First-principles data

compound	symmetry	system	theory	result
Sc4SSe5	C2/m	P substituting for Se (site 1 of 3), 1 in 15	DFT (LDA)	DOS within ~0.4 eV of EF 0.225 states/eV per atom
TaPt	#123	-	DFT-PBEsol	formation energy from the elements -0.67 eV per atom
Pd₄Te (110) surface	#114	11.4 Å film	DFT (r2SCAN)	workfunction 4.60 eV
K2CaSn2S4	C2/m	-	DFT (r2SCAN)	calculated minimum direct band gap 1.440 eV
HgZn3Te4	Cm	(010) surface, 4.4 Å film	DFT (r2SCAN)	ionization energy 5.51 eV
ordered ScTe₀.₇₅Se₀.₂₅	#221	-	DFT (r2SCAN)	cell volume per atom 24.4 Å³ per atom
Hf3IrAl3Si2	P-62m	(10-10) surface, 5.7 Å film	DFT-PBEsol	DOS within ~0.2 eV of EF 0.415 states/eV per atom
ordered Hf₀.₇₅Ti₀.₂₅Al₂	#160	zirconium on the hafnium site (ZrHf) (next to 12 Al, 1 Hf and 3 Ti), 1 in 12	PBEsol+DMFT	maximum long-time d-shell magnetic moment in the paramagnetic phase 0.157 μ_B; max. instantaneous d moment 1.634 μ_B